ZnZrO3 (zinc zirconate) (Pm-3m) (external pressure of 6 GPa) was studied in LDA (remark: doubtful), where its electronic DOS in a window of about ±0.2 eV centered on the Fermi energy equals 0.248 states/eV per atom.